At the DFT (r2SCAN) level, Ag2 Au1 F6 Li3 (space group C2/m, #12) shows an average of the 6 shortest interatomic distances from the Li site of 2.015 Å.